{"formula": "Nb2VS6", "sg": "C2/m", "xc": "r2SCAN+rVV10", "formation energy [eV/atom]": -1.15}
{"formula": "MgNiO3 (0 1 0)", "sg": "Pnma", "case": "top layer MgO, then O, from the bulk band edges", "xc": "r2SCAN+U", "electron affinity [eV]": 5.44}